methyl-terminated amorphous SiO2 with residual OH (2.8 Si-CH3 and 1.4 OH per nm²), a model of SiOCH, reaction O-H* + MoOF4 → O-MoOF3* + HF, 1.45 nm² supercell by rev-vdW-DF2//r²SCAN+rVV10 (remark: r2SCAN+rVV10 missed its lab check on barriers; one patch of a glass that a learned potential made; the slab may have a lower form) -> activation barrier relative to the adsorbed state 0.78 eV, TS energy relative to separated reactants 0.07 eV
clean (111) surface of copper, reaction thiophene → C4H3S* + H* (by C-H scission), 0.88 nm² supercell by optB88-vdW//r²SCAN+rVV10 (remark: r2SCAN+rVV10 missed its lab check on barriers) -> activation barrier relative to the adsorbed state 1.48 eV, TS energy relative to separated reactants 0.84 eV
otherwise clean Si(001)-(2×1) with rebonded SB step edges, reaction Br* + H* → HBr(g) (recombinative desorption) at two neighbouring rebonded atoms at a step's foot (Si-Br and Si-H), 4.73 nm² surface cell by RPBE//r²SCAN+rVV10 (remark: r2SCAN+rVV10 missed its lab check on barriers; a structure isn't fully relaxed; no saddle was found; other bonds change too; the steps were kept buckled, though a level form with spins is lower in some methods) -> activation energy 2.57 eV
In0.5Ga0.5P(001)-2×2:H, reaction Zn(CH3)2(g) + H* → ZnCH3* + CH4(g) (exchange with a surface group; the molecule's C atom bonds to the surface group's H atom, and the rest of the molecule stays on the surface) at a surface P atom, one H per dimer, 1.28 nm² cell by RPBE//r²SCAN+rVV10 (remark: not checked against measurements; one random arrangement of the alloy) -> Ea from the adsorbed state 0.93 eV, transition state energy with respect to the isolated reactants 1.22 eV, reverse activation energy from the adsorbed products 1.93 eV, maximum uphill energy along the full pathway through desorption, from any state to any later one 1.22 eV
TiN(111) ending in a complete oxygen layer at the would-be nitrogen sites, with every third O atom bonded to H, reaction O-H* + SiMe3(NMe2) → O-SiMe3* + HNMe2 (SiMe3(NMe2) = (dimethylamino)trimethylsilane), 0.93 nm² supercell by optB88-vdW//r²SCAN+rVV10 (remark: r2SCAN+rVV10 missed its lab check on barriers; a higher saddle may lie on the way) -> activation barrier relative to the adsorbed state 1.44 eV, TS energy relative to separated reactants 0.11 eV
clean (110) surface of tungsten, reaction Ti(NMe2)4 → C8H23N4Ti* + H* (by C-H scission; Ti(NMe2)4 = tetrakis(dimethylamido)titanium), 1.13 nm² supercell by RPBE//r²SCAN+rVV10 (remark: r2SCAN+rVV10 missed its lab check on barriers) -> activation barrier relative to the adsorbed state 0.39 eV, TS energy relative to separated reactants 0.29 eV
4H-SiC(0001) slab whose top-layer Si atoms are each capped with a single F, etch step (*C)3SiF + H(g) → (*C)2SiHF + *C• (H• breaking the Si-C back bond, from the Si side), 0.98 nm² surface cell by r²SCAN+rVV10 (remark: this method missed its lab check on barriers; a higher saddle may lie on the way; a lower path may exist; on the hexagonally stacked one of this polytype's two terraces; semilocal DFT tends to lower or remove radicals' barriers) -> Ea (from the adsorbed state) 0.94 eV, barrier height relative to the separated reactants 0.90 eV, reverse barrier height 0.11 eV, overall activation barrier ΔE‡ (largest uphill difference between any state and a subsequent one) 0.94 eV
clean (111) surface of platinum, reaction HfCpCl3 → C5H4Cl3Hf* + H* (by C-H scission; HfCpCl3 = trichloro(cyclopentadienyl)hafnium), 1.07 nm² supercell by optB88-vdW//r²SCAN+rVV10 (remark: r2SCAN+rVV10 missed its lab check on barriers; its electronic state is in doubt) -> activation barrier relative to the adsorbed state 0.78 eV, TS energy relative to separated reactants -0.74 eV
Mo(110) with 3.6 Br per nm² on its terrace, etch step *MoBr + *Br → MoBr2(g) (the Mo is an adatom, and takes Br from the terrace), 1.12 nm² cell by RPBE//r²SCAN+rVV10 (remark: not checked against measurements) -> activation energy 0.10 eV, reverse activation energy from the adsorbed products 0.32 eV
otherwise H-covered Si(001)-2×1, reaction CH3* + H* → CH4(g) (recombinative desorption) at neighbouring atoms of two dimers in one row (Si-CH3 and Ge-H), 2.36 nm² cell by r²SCAN+rVV10 (remark: this method missed its lab check on barriers; a state with two lone dangling bonds may have a lower, spin-polarized form) -> activation energy 2.76 eV, reverse activation energy from the adsorbed products 1.08 eV
β-Si3N4(0001) with 6.0 OH and 6.0 NH per nm², carrying the product of Mo(CO)6 → Mo(CO)5* + CO, reaction Mo(CO)5* + H2 → Mo(CO)5(H2) (which leaves the surface), 1.50 nm² supercell by HSE06-D3(BJ)//r²SCAN+rVV10 (remark: not checked against measurements; the saddle may be that of another motion; the slab has a lower form) -> activation barrier relative to the adsorbed state 0.65 eV, TS energy relative to separated reactants 0.55 eV
H-covered Ge(001)-2×1, strained by +1.5% in its plane, reaction H* + H* → H2(g) (recombinative desorption; both atoms leave one Ge atom) with both atoms from the first of two neighbouring top atoms that aren't dimerised (GeH-H and GeH-H), 2.64 nm² cell by ωB97M-V//r²SCAN+rVV10 with a CCSD(T) cluster correction (remark: r2SCAN+rVV10 missed its lab check on barriers) -> activation energy 1.83 eV, reverse activation energy from the adsorbed products 0.64 eV